At the HSE06 level, BaSrMg4 [Imm2] shows a calculated band gap of 0.00 eV. At the r2SCAN level, Sn2GeSi [Fmm2, orthorhombic] (-1.5% biaxial strain in the (100) plane) shows a d_max from Si to its first coordination shell of 2.602 Å and an εzz (z normal to the (100) plane) of 1.050 %. According to HSE06+D3(BJ), Cu3AuF8 (copper gold fluoride) [C2/m, monoclinic] (remark: not the ground state) has a calculated band gap of 2.77 eV. At the r2SCAN level, In4GeS3 [I4/mmm, tetragonal] shows a volume of 22.1 Å³ per atom. According to PBEsol, intermetallic MgScCuPt [P4mm, tetragonal] has a ρλ figure of merit for c-axis transport of 8.456 10⁻¹⁶ Ω m². At the r2SCAN+rVV10 level, Ag4TeSe [P4mm, tetragonal] (remark: doubtful: it includes the strain energy of another functional's geometry) shows an E_form of -0.04 eV per atom. At the PBEsol level, TaZr3C2N2 [P-6m2] shows an elastic modulus C33 of 554.8 GPa, an elastic modulus C44 of 137.0 GPa, a VRH Poisson's ratio of 0.248, a polycrystalline longitudinal elastic wave velocity vl of 7.400 km/s, an isotropic aggregate VS of 4.284 km/s and an elastic-constant Debye temperature TD of 622.5 K. According to MACE-MPA-0 (machine-learned potential), Ta2Ti2Ru [I4/mmm] has a G_VRH of 56.93 GPa, a Young's modulus (Voigt–Reuss–Hill average) of 151.2 GPa, an elastic modulus C11 of 258.4 GPa, an elastic modulus C12 of 145.4 GPa, an elastic modulus C13 of 108.9 GPa and an elastic modulus C33 of 150.5 GPa.